Computed values

Crystal  Space group  Case  Theory  Remark  Result
Sr4N2BrI  R-3m  neutral Sr vacancy (site 2 of 2), 32-atom cell, from the pure elements  LDA  doubtful: it includes the strain energy of another functional's geometry  energy of formation 5.4 eV
AgZn2GaTe4  Pm  -  PET-MAD-S 1.6 (machine-learned potential)  -  volume 30 A^3/atom
SiGe  P21/m  (010) surface, 3.9 Å film, hydrogen-capped  HISS  -  conduction band minimum below the vacuum level 2.5 eV
HfCoAl2  P4/mmm  -  GGA-PBEsol  -  N(E) within ~0.4 eV of E_F 0.654 states/eV per atom; spin polarisation of the electronic states near the Fermi level -1.33 %; maximum spin magnetic moment on a single atom 0.291 μB
NaHF2  Pnnm  (001) slab, thickness t = 10.3 Å  SCAN  -  computed direct band gap 7.473 eV
Pb2AlTaO6  R-3  neutral vacant Al site (VAl), 40-atom cell, chemical potentials of the pure elements  MACE-MPA-0 (machine-learned potential)  -  energy of formation 10.1 eV
AlB2-type VB2  -  B-site Ga (Ga_{B}), substituted fraction x = 1/16  r2SCAN+SOC  -  N(E) within ~0.4 eV of E_F 0.388 states/eV per atom
Sr2Pd2Bi3  -  (100) film, about 11 Å thick (on the ordered crystal's own axes), with P for the outermost Bi  r²SCAN  -  computed band-gap energy 0.0 eV
Nb3VMo2Si4  Amm2  -  PET-MAD-S 1.6 (machine-learned potential)  -  volume 15 A^3/atom
Ag2Pt3Cu3  R-3m  -  vdW-DF2  doubtful: it includes the strain energy of another functional's geometry  E_form 0.1 eV atom⁻¹
Nb3Mo3SnGe  R3  neutral Ge-on-Mo antisite, 32-atom cell  r²SCAN  -  N(E) within ~0.4 eV of E_F 0.529 states/eV per atom
WRh3  Pmmn  (100) slab, thickness t = 4.3 Å  r2SCAN+SOC  -  N(E) within ~0.2 eV of E_F 1.291 states/eV per atom
Li2RaGeSe4  I-42m  (100) surface, 7.0 Å film  N12-SX  -  VBM depth below vacuum 6.2 eV
HfZr2NbN4  P4/mmm  -  r2SCAN+D3(BJ)-ATM  -  N(E) within ~0.2 eV of E_F 0.312 states/eV per atom
Ni7Sn  Fm-3m  Ni-site Pt (PtNi) (next to 12 Ni), substituted fraction x = 1/28  r²SCAN  doubtful  energy of substitution -0.7 eV
ZrRuIr2  P4/mmm  -  mBEEF  -  N(E) within ~0.4 eV of E_F 0.950 states/eV per atom